DFT results

Within HSE12s, a (010)-oriented surface of ordered In₀.₈Ga₀.₂Te (Immm, #71) (6.1-Å-thick slab) (remark: doubtful: it includes the strain energy of another functional's geometry) is found to have a specific surface energy of 0.1 J m⁻².
A (010)-oriented surface of zinc diphosphide (Pna2₁, #33) (5.1-Å-thick slab) was studied in hybrid DFT (HSE06) (remark: doubtful), where its work function equals 5.0 eV.
Ru_Ag in α′-Ag₃In (Pm3̄m, #221) (1-in-24 replacement) was studied in DFT (PBEsol), where its electronic density of states near the Fermi level (within about 0.4 eV) equals 0.366 states/eV per atom.
A (110)-oriented surface of RuIrO₄ (I4₁md, #109) (6.7-Å-thick slab) was studied in hybrid DFT (HSE06), where its electronic density of states near the Fermi level (within about 0.2 eV) equals 0.392 states/eV per atom.